DFT results

With DFT-PBEsol, we obtain for hydrogen solute at the Σ5 (210)[001] coincidence-site-lattice symmetric tilt boundary in bcc molybdenum (Γ = 1/0.89 atoms/nm²) (remark: only its sign in r2SCAN was checked against measurements) a Rice-Wang ΔW_sep per solute, no solute migration to a better surface site after cleavage (< 0 embrittling) of -0.47 eV.

With DFT (r2SCAN), we obtain for Ag at the Σ9 (111)/(-1-15) asymmetric [1-10] tilt boundary of an fcc Cu bicrystal (Γ = 1/1.00 atoms/nm²) (remark: only its sign was checked against measurements) a change in ideal work of separation per segregant atom, Rice-Wang thermodynamic model, segregant at its most favourable site on either fracture surface (negative if embrittling) of -0.33 eV and a change in work of separation per unit area (solute at its most stable site on either fracture surface) of -0.05 J m-2.